Computed values

We ran WC on Ta$_5$Sb$_4$ in I4/m, tetragonal and found that its D(E) averaged from about 0.4 eV below to about 0.4 eV above E$_F$ is 0.403 states/eV per atom.
We ran SG4 on a (001) film of BaMg2Au (about 13 Å thick (on the ordered crystal's own axes), with Li for the outermost Mg) and found that its D(E) averaged from about 0.2 eV below to about 0.2 eV above E$_F$ is 0.651 states/eV per atom.
When Ga$_2$Al$_3$P$_5$ (100) in C2, monoclinic (12.9 Å film) is calculated with HSE06, the theoretical direct band gap is 1.630 eV.
When TiTaCr in Imma, orthorhombic is calculated with r2SCAN, the D(E) averaged from about 0.4 eV below to about 0.4 eV above E$_F$ is 0.938 states/eV per atom.